DFT results

Calculations on Al₂AuLa₆ (space group P-62m) with r²SCAN yield a net magnetic moment μ of 0.05 μB/atom. With r²SCAN, we obtain for TaMn2Pt (space group P4/mmm) an E_f of -0.38 eV atom⁻¹.